{"formula": "zinc-blende GaAs", "sg": "F-43m", "case": "Cu on Ga's site next to interstitial Li, charge -1, atom: As with 1 Cu at 2.42 Å, 3 Ga at 2.43 to 2.46 Å and 1 Li at 2.69 Å, 2.4 Å from the defect", "xc": "HSE06 ΔSCF on r²SCAN geometries", "remark": "such values missed their lab check; one k-point can split like atoms by about 0.3 eV", "As 3d core-level shift relative to the perfect crystal [eV]": -0.57}